Computed values

crystal & space group & case & method & remark & formation energy [eV] \\
\hline
BaLaAuTe₃ & Cmcm & neutral Te antisite on the Au site, 36-atom cell, from the pure elements & PBEsol & - & 1.49 \\
ordered Y₃Sc₀.₅Ga₀.₅N₄ & R3̄m & neutral Y vacancy (site 2 of 3), 48-atom cell, from the pure elements & vdW-DF2 & doubtful: it includes the strain energy of another functional's geometry & 7.91 \\